DFT results

crystal; space group; functional; remark; energy per atom referenced to the Pmm2 atomic arrangement [meV atom⁻¹]
orthorhombic Mo-Cu-Ru-Ni compound MoCu3RuNi3; Amm2, No. 38; vdW-DF; doubtful: it includes the strain energy of another functional's geometry; -32.18